At the HISS level, V₃GaO₆ in R3, rhombohedral (remark: doubtful) shows a calculated bandgap of 3.3 eV. At the DSH level, ordered Si₀.₅Sn₀.₅ in P6₃mc, hexagonal ((0001) biaxial strain, ε = -1%) shows a calculated bandgap of 0.9 eV. At the M06-HF level, In₂AlN₃ in I4̄m2, tetragonal ((001) biaxial strain, ε = +1.5%) shows a calculated bandgap of 7.8 eV. At the DFT (r2SCAN) level, ZnAg in P3̄m1, trigonal shows a calculated bandgap of 0.0 eV. When ZnAg (phase not stated) is measured, the band gap is 0 eV (metallic, no gap). According to rMGGAC, ordered CaGeTe₀.₅Se₁.₅ in Pm, monoclinic (remark: doubtful: the run may have ended in a false, metastable or unconverged electronic or spin state) has a calculated bandgap of 1.9 eV. At the hybrid DFT (HSE06) level, ordered MgSiP₀.₅Sb₀.₅As in C2, monoclinic ((001) biaxial strain, ε = -1.5%) shows a calculated bandgap of 1.5 eV. According to r²SCAN-L, Zn₂CdSe₂Te in Cmc2₁, orthorhombic has a calculated bandgap of 1.3 eV. At the DD-RSH-CAM level, AlB3N4 in P-43m (-1.5% uniaxial strain along [110], other dimensions held) shows a calculated bandgap of 5.7 eV. According to HLE17, ordered Sn₀.₂₅Ge₀.₇₅O₂ in Cmmm, orthorhombic has a calculated bandgap of 1.6 eV. According to evGW0@r²SCAN, LiCaN in P4₂/mmc, tetragonal has a calculated bandgap of 2.2 eV. At the DFT (PBEsol) level, Cd2Pb2SSe3 in P3m1 shows a calculated bandgap of 0.9 eV. According to DFT-LDA, ZrSSe in P3m1, trigonal ((0001) biaxial strain, ε = +3%) has a calculated bandgap of 0.4 eV. Experimentally, ZrSSe (P-3m1) has a band gap of 1.46 eV (single crystal, n-type, approximate).